First-principles data

r2SCAN+D3(BJ) predicts that a neutral Re vacancy (VRe) in ZrReSe<sub>4</sub> (space group P-1, No. 2) (36-atom host supercell, chemical potentials taken from the elemental phases) has an E<sub>f</sub> of 2.9 eV.